Simulation summary

[r²SCAN+rVV10] free-standing Al2O3(001) (θ parent phase, C2/m, thickness of 6 cation layers), indexed on a 11.8 × 2.9 × 5.6 Å cell, 2×1 cell, with 1 × (O replaced by 2 Cl) on each face per 34 Å² cell (remark: the same calculation in HSE06 missed its lab check; the k-mesh can miss a band edge): ionisation energy from the bulk band edge (mean of both faces) = 8.58 eV
[LAK on r²SCAN geometries] amorphous In-Ga-Zn-O (In:Ga:Zn = 3:1:1), O atom (bonded to 3 In; to 4 In without the defect; 2.72 Å from the defect) at interstitial H (charge +1; as a hydroxyl; nearest metals Zn at 2.5 Å, In at 2.7 Å, Zn at 2.7 Å, In at 2.8 Å and Zn at 2.8 Å) (remark: such values missed their lab check; a learned potential made the glass): ¹⁷O quadrupolar coupling constant C_Q = 3.99 MHz
[DFT-PBEsol] calcium- and silicon-codoped wurtzite AlN, with 16.7% and 16.7% of cation sites occupied, respectively, (0001) film, +1% epitaxial strain, one Al32Ca8Si8N48 SQS supercell (remark: the same calculation in HSE06 missed its lab check): calculated band-gap energy (counting any defect levels) = 2.28 eV
[r²SCAN+rVV10] amorphous HfF4, reaction Hf* + 4 F* + 3 SiBr4(g) → Hf vacancy + HfFBr3(g) + 3 SiFBr3(g) at a top Hf atom (originally bonded to 6 F), 1.39 nm² cell (remark: this method missed its lab check on which materials etch; one site of one small amorphous model): net reaction energy per atom removed = 1.91 eV
[rev-vdW-DF2] MeSH adsorbed on bare cubic TaN(100), distorted, coverage 0.65 per nm², intact (remark: the thin slab distorts; the surface is metastable, as it has a lower form): min. d(S–Ta), adsorbate S to surface Ta = 2.61 Å
[RPBE//rev-vdW-DF2] the reaction CHNC(CH3)NC* → CNC(CH3)NC* + H* on Ru(10-15): activation energy (E_a) relative to the adsorbed reactant state = 0.27 eV
[r²SCAN+rVV10] methylated amorphous SiO2 with 2.8 Si-CH3/nm² and 1.4 OH/nm² (model of SiOCH), full inhibitor layer of (3-aminopropyl)triethoxysilane (bound by APTES + H* → SiC7H18NO2* + C2H6O), 1.45 nm² supercell, coverage of 0.7 molecules/nm² (remark: another form might fill its gaps; one patch of a glass that a learned potential made; the slab may have a lower form; this layer may not form): fraction of surface area covered by the molecules' vdW spheres = 0.44, largest gap diameter = 6.5 Å, average adsorbate height above the surface (to the top atom of each molecule) = 4.3 Å
[HSE06 on r²SCAN geometries] amorphous In-Ga-Zn-O (In:Ga:Zn = 1:3:6), O atom (bonded to 1 Ga and 2 Zn; 2.71 Å from the defect) at interstitial H (charge -1; as H on metal; nearest metals Ga at 1.6 Å, Ga at 2.3 Å, Zn at 2.6 Å, Zn at 3.1 Å and Zn at 3.3 Å) (remark: such values missed their lab check; a learned potential made the glass; usually not the lowest form at this charge): ¹⁷O quadrupolar coupling constant C_Q = 4.70 MHz
[ωB97X-D3(BJ)] gaseous C2F5CH2OH, name: 2,2,3,3,3-pentafluoro-1-propanol: energy of zero-point vibrations = 1.928 eV
[harmonic transition-state theory on rev-vdW-DF2] elementary step *NO → *N + *O on the Co/Si-terminated (100) surface of CoSi (remark: this method missed its lab check on barriers): log10(k_f/s⁻¹) at 200 °C = 2.4, log10(k_f/s⁻¹) at 300 °C = 4.0, log10(k_f/s⁻¹) at 400 °C = 5.2, log10(k_rev/s⁻¹) at 300 °C, per site at unit coverages = -6.9
[HSE06 on r²SCAN geometries] amorphous Ga-Zn-O with Ga:Zn = 5:1, O atom (bonded to 2 Ga and 1 Zn at 1.85 to 1.99 Å), non-defective cell, melt-quench realization 1 (remark: such values missed their lab check; a learned potential made the glass): ¹⁷O quadrupolar coupling constant C_Q = 3.24 MHz
[PBEsol ΔSCF on r²SCAN+rVV10 geometries] hydroxylated monoclinic HfO2(-111), with 2.3 terminal OH and 2.3 bridging OH per nm², surface O atom (bonded to Hf, and to Hf of the adsorbate; accepting an H bond from O; 0.1 Å above the adsorbate-free surface's top heavy atom) beside the adsorbed product of the step O-H* + Hf(MeCp)2Me(OMe) → O-Hf(MeCp)2Me* + MeOH, coverage 0.76 per nm² (remark: its lab check passed, but had no case like this; the product may have lower forms): O 1s XPS binding energy referred to the vacuum level of the surface before adsorption and calibrated to a single measured peak = 534.72 eV, oxygen 1s core-electron binding energy shift (ΔCEBE) from the same level in the substrate = -0.63 eV
[DFT (LDA)] rutile TiO2 supercell (8 formula units) containing 1 oxygen vacancy and 2 Y substituting for Ti, (101) film strained to lattice-match RuO2, minimum-energy configuration among those sampled, P1 space group, ideal rutile coordinate system (remark: the same calculation in r2SCAN+rVV10 missed its lab check; the rutile cell is partly reconstructed; the cell is polar, so this may be a frozen ferroelectric's response; r2SCAN+rVV10 missed a lab check of how strain shifts anatase's soft mode; undoped rutile TiO2 comes out much too soft): soft TO mode frequency for E ∥ a = 92 cm⁻¹, frequency of the soft mode polarized along b = 290 cm⁻¹, soft-mode wavenumber along c = 92 cm⁻¹, soft-mode share of the a-axis lattice permittivity = 0.13, b-axis soft-mode contribution normalized to the b-axis ionic dielectric constant = 0.11, soft-mode fraction of the ionic dielectric constant along c = 0.25
[DD-r²SCAN] c-silicon, defect pair of silver on a lattice site and a hydrogen interstitial (Ag_Si–H_i), net spin moment: 1 μB for charge +1, 2 μB for charge 0 (remark: the spin is unsure; such values missed their lab check): photon energy of vertical emission on electron capture at charge +1, if radiative = 0.87 eV, vertical optical ionization energy, electron to the conduction band, initial charge state 0 = 1.07 eV, photon energy of vertical emission on hole capture at charge 0, if radiative = 0.08 eV, vertical absorption energy for exciting a valence band electron to the defect at charge +1 = 0.28 eV
[r²SCAN+rVV10] tetragonal ZrO2:Lu,Nb (P42/nmc, 12.5% Lu and 12.5% Nb relative to all cations), fully relaxed Zr24Lu4Nb4O64 supercell, one special quasi-random structure (remark: not checked against measurements): isotropic aggregate bulk modulus, (K_V + K_R)/2 = 193 GPa, polycrystalline shear modulus in the Hill approximation = 65 GPa
[r²SCAN+rVV10] ZrO2 in the polar orthorhombic Pca2_1 structure with Y replacing 3.12% and Ga replacing 3.12% of the cations, charge-balanced by vacancies on 1.56% of the O sites, cell and ions relaxed to zero stress, single Zr30YGaO63 SQS cell, single-domain state, 1 along the long axis, 3 along P measured from the fluorite phase (remark: not checked against measurements): piezoelectric constant e33 = -1.35 C/m2, piezoelectric constant e31 = -1.12 C/m2, piezoelectric constant e32 = -1.68 C/m2, piezoelectric constant e15 = -0.12 C/m2, piezoelectric constant e24 = 0.80 C/m2
[ωB97M-V//r²SCAN+rVV10] AlMe2(OiPr) adsorbed on Ge(100)-(2×1), with one H on each dimer atom, molecular adsorbate, areal density 0.78 nm⁻² (remark: not checked against measurements; counts from the monomer, though the vapour can be largely dimers; at best metastable, as a reacted form is lower in r2SCAN+rVV10): adsorption energy (negative if bound) = -0.68 eV
[DFT-HSE06] threefold-coordinated As atom (two Ga neighbors, one Al neighbor, one dangling bond) near the Al2O3/As-terminated GaAs(001) interface, 1.0 Å into the GaAs from interface 2, the lower As-terminated (001) face of GaAs against Al2O3, total charge 0, reaction: As• + H2 → As-H + H (remark: one path at one site in one model; the released atom ends up bonded, not free; not checked against measurements): energy of the initial state relative to the neutral passivated site alone and a free H atom = -1.48 eV, energy of the transition state relative to the neutral passivated site alone and a free H atom = -0.90 eV
[rev-vdW-DF2//r²SCAN+rVV10] otherwise clean (11-20)-oriented AlN surface, reaction NH3(g) + H* → NH2* + H2(g) (exchange with a surface group; the molecule's H atom bonds to the surface group's H atom, and the rest of the molecule stays on the surface) at a surface Al atom, surface supercell of 1.07 nm² (remark: not checked against measurements; a higher saddle may lie on the way; the barrier may be largely the molecule's release from another site): E_a from the adsorbed state = 1.63 eV, transition state energy with respect to the isolated reactants = -0.38 eV, activation energy of the reverse reaction starting from the adsorbed products = 0.59 eV
[DFT-r2SCAN] amorphous InGaZnO4 quenched at 270 K/ps, O atom (bonded to 1 In and 3 Zn; 3.80 Å from the defect) at interstitial H (charge -1; as a hydroxyl; nearest metals Ga at 2.4 Å, In at 2.5 Å, Zn at 2.6 Å, In at 2.7 Å and Zn at 2.7 Å) (remark: such values missed their lab check; a learned potential made the glass; it may ionize in a larger cell; metals trap two of the electrons, and in HSE06 such forms are almost never as stable as charge +1; includes a lasting rearrangement of the glass): ¹⁷O quadrupolar coupling constant C_Q = 2.35 MHz, quadrupole asymmetry parameter η = 0.77
[LAK on r²SCAN geometries] amorphous In-Ga-Zn-O (In:Ga:Zn = 1:4:1), O atom (bonded to 4 Ga; 3.99 Å from the defect) at interstitial H (charge +1; as a hydroxyl; nearest metals Ga at 2.3 Å, Zn at 2.5 Å, Ga at 2.5 Å, Ga at 2.5 Å and Zn at 2.8 Å) (remark: such values missed their lab check; a learned potential made the glass): ¹⁷O quadrupolar coupling constant C_Q = -2.81 MHz
[DFT-r2SCAN] interstitial O near the interface of SiO2 on Si3N4, 5.5 Å into the amorphous SiO2 from interface 1, bonded to 2 Si at charge 0, bonded to 2 Si at charge -2, Fermi level at the VBM of amorphous Si3N4, against O2 molecules (remark: one site in one model; not checked against measurements): formation energy of the defect with charge q = -1 = 1.96 eV
[PBE0-D3(BJ)/SMD//B3LYP-D4] aqueous cleavage of the Ge-H bond of GeH(GeH3)2-H (a cluster model of germanium) by HF with H3O⁺, with 3 extra waters treated explicitly, 1 mol L⁻¹ preassembled etchant, direct pathway involving no adduct (remark: this method missed its lab check; the change with temperature is unreliable; ωB97M-V's barriers for Ge and SiGe are far above those from measured etch rates): log10 of the per-bond transition state theory rate in s⁻¹ at 80 °C with 1 M preformed etchant complex = -7.8
[r²SCAN-D4//ωB97X-D3(BJ)] gas-phase dissociative electron attachment e⁻ + CoCp(CNMe) → Co(CNMe)⁻ + Cp, CNMe: methyl isocyanide (remark: not checked against measurements; the double hybrid and the other functionals disagree; a ground state's spin is unsure): minimum energy thermochemically required for the reaction at 0 K = 3.23 eV
[ωB97X-D3(BJ)] protonolysis reaction SiHCl3(g) + N2H4(g) → SiHCl2NHNH2(g) + HCl(g): entropy change of the reaction at 298 K and 1 bar = -4.8 J/(mol K), reaction zero-point energy change ΔE_ZPE = -11.5 kJ mol⁻¹
[DFT (LDA)] Pca2₁ HfO2 with 12.5% Sc on cation sites, compensated by vacancies on 3.12% of O sites, (111)-oriented film, ε = 0% (biaxial), one Hf28Sc4O62 special quasirandom structure, monodomain, x1 along the long cell axis, x3 along P referenced to fluorite (remark: not checked against measurements): piezoelectric constant e33 = -0.89 C/m2, piezoelectric constant e31 = -0.47 C/m2, piezoelectric constant e32 = -0.90 C/m2, piezoelectric constant e15 = 0.03 C/m2, piezoelectric constant e24 = 0.68 C/m2
[RPBE//rev-vdW-DF2] scission of CH3OH* into CH3O* and H* on γ-TiAl(110) terminated by Al (remark: not checked against measurements): ΔE_rxn (species adsorbed separately) = -0.93 eV
[DFT-PBEsol] Rh (space group Fm-3m), solute Ni on the (111) surface, unreconstructed, with the B step (close-packed, with a triangular microfacet), on the vicinal (332) surface with terraces 12.3 Å wide, one Ni per 8.0 Å of step, with Ni attached to the step as an adatom (remark: converged only to about 0.04 eV): ΔΦ relative to the clean surface = 0.06 eV
[DFT-HSE06] an N dangling bond (backed by two Si and one Ga) near the interface of Si3N4 on the polar faces of Al0.25Ga0.75N, 1.1 Å into the amorphous Si3N4 from interface 1, the metal face, (0001), of Al0.25Ga0.75N against Si3N4, total charge 0, reaction: N-H + H′2 → N-H′ + HH′ (remark: one path at one site in one model; an end point may not be fully relaxed; more than one step, with one saddle converged; not checked against measurements): backward barrier = 1.87 eV
[ωB97X-D3(BJ)] gaseous AsOI, name: iodooxoarsenic: harmonic vibrational wavenumber (mode 1 of 3, in increasing order) = 196 cm⁻¹, harmonic vibrational wavenumber (mode 2 of 3, in increasing order) = 277 cm⁻¹, harmonic vibrational wavenumber (mode 3 of 3, in increasing order) = 1062 cm⁻¹
[PBE0-D3(BJ)] gas-phase reaction Ru(thd)2 → Ru(thd) + thd, thd: 2,2,6,6-tetramethyl-3,5-heptanedionato (remark: not checked against measurements; a ground state's spin is unsure): ΔH_diss(298 K) of the bond = 458.2 kJ mol⁻¹, entropy change of the reaction at 298 K and 1 bar = 237 J/(mol K)
[DLPNO-CCSD(T)/CBS//B3LYP-D4 plus ωB97M-V/SMD solvation with no outer waters and a literature proton hydration energy] dissociation step [Ga(C3H2O4)(H2O)4]⁺ = [Ga(C3H2O4)(OH)(H2O)3] + H⁺ (aqueous), ligand, in any protonation state: malonate (remark: the same calculation in ωB97M-V/SMD missed its lab check; the method's mean absolute error on like measurements is 4.4 log units): negative base-10 logarithm of the acid dissociation constant at 25 °C = 1.1